Simulation summary

[r2SCAN] Cr₂As₃ (C2/m): volume = 17.2 Å³ per atom